Calculated properties

GGA-PBE run on NaY₂ScS₄ [C2/m, No. 12], (010) facet, film thickness 5.8 Å finished: work function = 2.68 eV
PBE+D3(BJ) run on Sb4S3Se3 [Pmc21], sheet, 2 layers (remark: doubtful) finished: ionization potential = 5.05 eV
GGA-PBEsol run on α-CsCl [Pm-3m] finished: static dielectric constant = 8.3 [observed: static permittivity 7.2 (infrared reflectivity oscillator fit)]
HSE06@PBE run on Na2Se, (110) film, about 10 Å thick finished: ionization potential = 5.26 eV
GGA-PBEsol run on ordered ZrGe₀.₅Si₀.₅O₄ [I4̄, No. 82], Va_O⁰ defect (next to 1 Ge), 24-atom supercell finished: calculated widest gap near the Fermi level = 2.682 eV, calculated gap between filled and empty levels = 2.682 eV
GGA-PBEsol run on TaW₆ [C2/m, No. 12] finished: volume = 15.9 Å³ per atom
PBE+D3(BJ) run on ordered MoS₁.₅Se₀.₅ [P2₁/m, No. 11] finished: mean spacing of the layers = 6.141 Å
GGA-PBEsol run on MnFeNi [Pmmm, No. 47], (110) facet, film thickness 4.0 Å (remark: doubtful) finished: net magnetic moment = 1.30 μB per atom
PBE+D3(BJ) run on BiSbBr₆ [C2, No. 5], nanosheet, 2-layer finished: mean distance to the nearest neighbour = 2.836 Å, height between the outermost atoms = 9.790 Å, mean spacing of the layers = 6.455 Å
GGA-PBE run on TiWMoNi [F-43m], (110) surface, 4.4 Å film finished: surface energy = 2.24 J/m²
GGA-PBE run on GeSi₅C₅Sn [P3m1, No. 156], Va_Si⁰ defect (site 3 of 5), 36-atom cell, chemical potentials of the pure elements (remark: doubtful: it includes the strain energy of another functional's geometry) finished: formation energy = 4.60 eV
PBE+D3 run on ordered InSe₀.₅S₀.₅, S_Se⁰ defect in a sheet, 36-atom cell, chemical potentials of the pure elements (remark: doubtful: it includes the strain energy of another functional's geometry) finished: formation energy = -0.24 eV
DFT-LDA run on ordered Ga₀.₅Al₀.₅Sb₀.₂₅As₀.₇₅ [Pm, No. 6] finished: mean electron effective mass = 0.06 electron masses
GGA-PBEsol run on Sc₂InN₃ [Immm, No. 71], (010) facet, film thickness 9.2 Å finished: electron affinity = 2.97 eV
GGA-PBEsol run on HfTi3N4 [Pmmm], neutral N vacancy (site 2 of 3), 32-atom cell finished: density of states within about 0.4 eV of the Fermi level = 0.396 states/eV per atom
PBE+D3(BJ) run on ordered In₀.₅AlGa₀.₅O₃ [R3, No. 146] finished: mean electron effective mass = 0.31 electron masses
GGA-PBEsol run on Hf₂TaC₃ [Immm, No. 71] finished: density of states within about 0.2 eV of the Fermi level = 0.228 states/eV per atom
GGA-PBEsol run on W₂MoGe₂Si₄ [C2/m, No. 12], (010) facet, film thickness 6.9 Å finished: surface energy = 2.30 J/m²
r²SCAN run on La₃TiO₆ [P6̄2m, No. 189] finished: density of states within about 0.4 eV of the Fermi level = 0.379 states/eV per atom, spin polarisation near the Fermi level = 59.47 %, largest spin moment on one atom = 0.584 μB
GGA-PBE run on Li₂PtOsO₆ [R3̄, No. 148], vanadium substitutional on Os, substitution level 1/4 (remark: doubtful) finished: substitution energy = -4.24 eV
MACE-MPA-0 (machine-learned potential) run on TiSn₂SiO₈ [P3m1, No. 156] finished: highest zone-centre vibration of the computed cell = 1034 cm⁻¹
DFT-LDA run on B12AsP [R3m], neutral As-on-P antisite, 56-atom cell finished: calculated widest gap near the Fermi level = 2.542 eV, calculated gap between filled and empty levels = 2.542 eV
PBE+D3(BJ) run on ordered TiNCl₀.₅Br₀.₅ [Pmm2, No. 25], nanosheet, thickness 1 layer finished: hole mass (harmonic mean over directions) = 0.200 m_e
GGA-PBEsol run on TiTaRuCo [P4mm, No. 99], (110) facet, film thickness 4.3 Å finished: net magnetic moment = 0.00 μB per atom
DFT-LDA run on GaB₅P₃As₃ [P3m1, No. 156], Pb_B defect (site 3 of 5), substitution level 1/15 finished: density of states within about 0.4 eV of the Fermi level = 0.110 states/eV per atom
SevenNet-0 (machine-learned potential) run on SnSi₄C₃Ge₂ [R3m, No. 160], (112̄0) facet, film thickness 5.3 Å finished: surface energy = 0.64 J/m²
GGA-PBEsol run on ZrTiNbN3 [P3m1], (11-20) surface, 7.7 Å film finished: work function = 3.21 eV
WC run on ordered Ta₀.₅Nb₀.₅N [Imm2, No. 44], (100) facet, film thickness 4.4 Å (remark: doubtful: it includes the strain energy of another functional's geometry) finished: surface energy = 3.47 J/m²
PET-OMat-S (machine-learned potential) run on MoSSe [P-6m2], neutral Se-on-S antisite, 24-atom cell, from the pure elements (remark: doubtful: it includes the strain energy of another functional's geometry) finished: formation energy = 0.38 eV
PBE+D3(BJ) run on ordered InSe₀.₇₅S₀.₂₅ [Cm, No. 8] finished: lattice constant a = 16.66 Å, lattice constant b = 3.999 Å, lattice constant c = 6.920 Å, density = 5.296 g/cm³, mean distance to the nearest neighbour = 2.615 Å, β of the conventional cell = 97.90 °
GGA-PBEsol run on AlSb [F-43m] (remark: doubtful: it includes the strain energy of another functional's geometry) finished: formation energy = -0.12 eV per atom [observed: formation enthalpy -50.2 kJ/mol (zincblende, 300 K)]
GGA-PBEsol run on TaW₂N₃ [Amm2, No. 38], C_N defect (next to 6 W), -1.5% biaxial strain in the (100) plane ({0001} of the parent hexagonal lattice), 16.7% C doping finished: lattice constant a = 2.884 Å, lattice constant b = 2.830 Å, lattice constant c = 14.71 Å, mean distance from the doped site to its 6 nearest neighbours = 2.167 Å, change in volume per atom = -0.556 %